First-principles data

formula; space group; case; functional; remark; result
amorphous In-Ga-Zn oxide (In:Ga:Zn = 10:1:1); -; "O atom (bonded to 3 In; 2.38 Å from the defect) at an O vacancy with one H 2.3 Å away (charge -1; as H on metal; the missing O was bonded to 3 In; the metals nearest to the vacant site are In at 1.5 Å, In at 1.9 Å, In at 2.3 Å, In at 3.1 Å and In at 3.5 Å)"; DFT (r2SCAN); "such values missed their lab check; a learned potential made the glass; it may ionize in a larger cell; metals trap two of the electrons, and in HSE06 such forms are almost never as stable as charge +1"; "C_Q(¹⁷O) 5.42 MHz; EFG asymmetry parameter η 0.22"
clean (0001)-oriented α-Al₂O₃ surface; -; "surface O atom (bonded to Al, and to W of the adsorbate; 0.5 Å above the adsorbate-free surface's top heavy atom) beside the adsorbed product of the step WF5* → WF4* + F* (earlier: WF6 dissociates at its bond to F), surface concentration Γ = 0.73 nm⁻²"; r2SCAN on r2SCAN+rVV10 geometries; the product may have lower forms; net Bader charge of the oxygen atom in the ground state -0.98 e
tetragonal AlTiN₂; I4₁/amd; Br interstitial defect (Brᵢ), non-ground-state site, Br occupying an N site and displacing that N, CN 3 Al / 3 Ti / 11 N, host N off lattice sites, d = 0.10 Å to nearest ideal N site; PBEsol on rescaled r2SCAN geometries; "not checked against measurements; the small cell strains the interstitial, raising its energy"; energy above the r2SCAN-preferred site, which has Br next to 3 Al, 3 Ti and 8 N with host N pushed off the lattice sites, without zero-point energy 0.03 eV
Si3N4 on the polar faces of Al0.25Ga0.75N; -; "N vacancy (charge +1; 2.3 Å into the amorphous Si3N4 from the interface at the N face (000-1) of Al0.25Ga0.75N; nearest its centre are H at 1.3 Å, N at 1.6 Å and Si at 1.8 Å) in a stack"; PBEsol on HSE06 geometries; "atoms' shifts narrowly missed their lab check; one small model of the interface; includes a wider rearrangement of the stack; a bond of the stack has broken; a lower structure may be missing"; "change in initial-state N 1s binding energy caused by the defect at one atom 1.6 Å from its centre 0.10 eV; change in initial-state Si 2p binding energy caused by the defect at one atom 1.8 Å from its centre -0.27 eV; change in initial-state Si 2p binding energy caused by the defect at one atom 1.9 Å from its centre -0.36 eV; change in initial-state N 1s binding energy caused by the defect at one atom 1.9 Å from its centre 0.03 eV; change in initial-state Si 2p binding energy caused by the defect at one atom 2.1 Å from its centre 0.26 eV; change in initial-state Si 2p binding energy caused by the defect at one atom 2.3 Å from its centre 1.07 eV"
a-InGaZnO₄ (6.9 OH/nm²); -; "band of the C-C stretch of CH3 bonded to C (mixed with the skeletal bend at SiH2 bonded to N and O; bend of OH bonded to Ga and In; the 4th highest in wavenumber of 4 such; one mode per cell) at the reacting site before the step O-SiH2(NHtBu)* + H2O → O-SiH2(OH)* + tBuNH2 (earlier: SiH2(NHtBu)2 binds at O-H and loses NHtBu as tBuNH2), simulation cell of 1.2 nm²"; r2SCAN+rVV10; "such values missed their lab check in r2SCAN+rVV10; one small patch, and a learned potential made the glass"; vibrational frequency in the harmonic approximation 740 cm^-1
HfZrO₄ (HZO); Pc; substitutional Ta on the Hf site (Ta(Hf)), polar orthorhombic phase, Hf and Zr in alternate (001) planes, charge 0, spin 1/2, about C1 symmetry, nucleus: Ta with 7 O at 2.03 to 2.27 Å, part of the defect and with the most spin; PBEsol on HSE06 geometries; "transition-metal guests' couplings missed their lab check; much of the isotropic part may be the PAW potential's error; the PAW potential made test molecules' isotropic parts too large; the orbital term is left out, and may be large; the isotropic part lacks core polarization"; A_iso(¹⁸¹Ta) -247 MHz
reaction Pt(CH3)2(CO)2* → Pt(CH3)2(CO)* + CO* on Si-terminated PtSi(011) (axes b < a < c) precovered with 5.7 I per nm²; -; A = 1.58 nm²; RPBE//rev-vdW-DF2; "the barrier may be too high, as the path starts above the reactants' lowest state; no saddle was found on the path"; maximum energy along the proposed reaction path, relative to the gas-phase reactant 1.44 eV
a-InGaZnO (In:Ga:Zn = 2:1:3); -; O atom (neighbours Zn at 1.96 Å (which has 4 O), In at 2.09 Å (5 O), In at 2.13 Å (6 O), In at 2.40 Å (6 O)), no defects, quench #6, broadening = 1 eV, energy calibrated to expt. ZnO peak; r2SCAN with a full core hole; "such values missed their lab check; a learned potential made the glass"; "O K-edge absorption onset at a cross section of 0.25 Mb 531.71 eV; centre of gravity of the oxygen K-edge X-ray absorption spectrum over 528–548 eV 538.43 eV; position of the 1st of 2 absorption peaks at the O K edge 533.1 eV; O K-edge XAS peak position (peak 2 of 2) 536.2 eV"
magnesium cluster (n = 2) on a bare monoclinic-phase HfO₂(1̄11) substrate; -; best structure from the search, no reaction with the substrate; rev-vdW-DF2; "the same calculation in r2SCAN+rVV10 missed its lab check; rests on an intact structure that is metastable against reacting with the surface"; "energy gain per atom on clustering of isolated adatoms (positive if clustering is favourable) -0.04 eV; E_detach (one atom to an isolated adatom) -0.09 eV"
clean Cu(111); -; "C atom (in C4H10AlO; bonded to 3 H and Al) of the adsorbed product of the step AlMe2(OiPr) → AlMe(OiPr)* + Me*, surface concentration Γ = 1.14 nm⁻²"; r2SCAN on r2SCAN+rVV10 geometries; the product may have lower forms; net Bader charge of the carbon atom in the ground state -0.75 e
diamond cubic silicon; Fd3̄m; Li–Pt defect pair (Liᵢ–Pt(Si)), charge -1, Cs symmetry, local vibrational mode: the only one, mainly a stretch of Si-Li; DFT (r2SCAN); the ground state's spin is unsure; "vibrational frequency in the harmonic approximation 526 cm^-1; harmonic wavenumber for a supercell of 64 lattice sites with single-k-point sampling 533 cm^-1"
the aqueous conversion of [Sn(C3H2O4)(OH)3(H2O)]⁻ (distorted octahedral, singlet, ligand bound by 2 carboxyl O) to [Sn(C3H2O4)(OH)3(H2O)2]⁻ (octahedral, singlet, ligand bound by 1 carboxyl O); -; "balanced by liquid water; ligand, in any protonation state: malonate"; ωB97M-V/SMD//B3LYP-D4 with no outer waters; not checked against measurements; ΔG°(25 °C) 32.8 kJ/mol
hydrogen ingress at the (101̄0) face of ruthenium; -; weakest-bound adatom at 14.4 H/nm² coverage (10 per cell), other adatoms staying on the surface, most stable surface site → most stable site within 2.15 Å below the surface, tunneling neglected; rev-vdW-DF2 + harmonic transition-state theory; "not checked against measurements; the saddle leads to a state with another adatom moved"; "log₁₀[k(200 °C)/s⁻¹] -0.3; log₁₀[k(300 °C)/s⁻¹] 2.0; log₁₀[k(400 °C)/s⁻¹] 3.6"
reaction Co(cyclo[C(CHCH3)CHCHCHCH])(EtCp)* → Co(EtCp)* + cyclo[C(CHCH3)CHCHCHCH]* on Si-terminated CoSi2(111) precovered with 16.1 Si per nm²; -; A = 1.49 nm²; r2SCAN+rVV10//rev-vdW-DF2; "the same calculation in rev-vdW-DF2 missed its lab check on clean surfaces' barriers; DFT didn't follow the whole path"; "activation barrier relative to the adsorbed reactant 1.57 eV; reverse reaction barrier with respect to separately adsorbed products 3.08 eV"
In-Ga-O in the amorphous phase (In:Ga at. ratio 2:1); -; O atom (bonded to 3 In and 1 Ga at 1.97 to 2.32 Å), melt-quench model no. 5, without defects; DFT (r2SCAN); "such values missed their lab check; a learned potential made the glass"; "C_Q(¹⁷O) 1.64 MHz; EFG asymmetry parameter η 0.48"
bare (001) surface of C54-TiSi₂; -; Ti atom (bonded to 4 O, and to 2 Si of the surface) of intact adsorbed Ti(OiPr)4, surface concentration Γ = 0.64 nm⁻²; r2SCAN on r2SCAN+rVV10 geometries; "the thin slab distorts; the surface is metastable, as it has a lower form"; "net Bader charge of the titanium atom in the ground state 1.98 e; Bader charge on core-ionised Ti, counting the hole's positive charge 1.61 e; gain in QTAIM electron population of the adsorbate due to the core hole (exaggerates the charge transfer) 1.18"